glassy As$_2$Se$_3$, reaction As-As + HF → As-F + H-As of one molecule with one As-As bond, representative 2.46 Å As–As bond, attacked As with 2 Se + 1 As neighbours, leaving As with 2 Se + 1 As at 88° and 105° to the bond by rev-vdW-DF2 on r2SCAN+rVV10 geometries (remark: barely checked against measurements; a learned potential made the glass; probably about 0.2 eV too low, to judge by coupled cluster on molecules; the highest of 2 saddles) -> energy of the transition state with respect to the separated reactants (free molecule and glass) 1.43 eV, reaction barrier measured from the molecule's most stable state beside the bond 1.84 eV
glassy GeS$_2$, reaction Ge-S + HCl → Ge-Cl + H-S of one molecule with one Ge-S bond, attack on the Ge of an GeS2 unit at one 2.34 Å bond chosen for a low saddle point, leaving S shared by 2 Ge with a bridging angle of 83° by r2SCAN on r2SCAN+rVV10 geometries (remark: barely checked against measurements; a learned potential made the glass; probably about 0.2 eV too low, to judge by coupled cluster on molecules) -> energy of the transition state with respect to the separated reactants (free molecule and glass) 0.38 eV, reaction barrier measured from the molecule's most stable state beside the bond 0.19 eV